Computed values

[PET-OMat-S (machine-learned potential)] Co2Ge (dicobalt germanide) (Pnma), uniaxial [010] strain of +1.6%: energy relative to the unstrained structure = 2.057 meV/atom, axial stress under uniaxial loading (tensile positive) = 3.548 GPa
[HSE06] TaSTe (F-43m), on the lattice of HfSTe: N(E) within ~0.4 eV of E_F = 0.515 states/eV per atom, C11 = -34.53 GPa, C12 = 54.86 GPa, C44 = -371.6 GPa
[PBEsol] Mn4Co3Pt (P4/mmm) (remark: doubtful): magnetocrystalline anisotropy energy (positive for an easy axis) = 0.213 meV/atom, uniaxial magnetocrystalline anisotropy constant K_u (positive for easy axis) = 2.851 MJ/m³
[r2SCAN+rVV10] C2H12Ga2N2 (P21/c), pressurized to 2 GPa: conduction-band effective mass = 1.37 m0